First-principles data

Crystal & Functional & Remark & Thermochemical threshold energy at 0 K [eV] \\
\hline
gas-phase dissociative electron attachment e⁻ + RhCp(C2H4)(CO) → Rh(C2H4)(CO)⁻ + Cp & B2GP-PLYP-D3(BJ)//ωB97X-D3(BJ) & not checked against measurements & 1.97 \\
gas-phase DEA reaction MoOFCl + e⁻ → MoOF + Cl⁻ & PBE0-D3(BJ)//ωB97X-D3(BJ) & not checked against measurements & 0.80 \\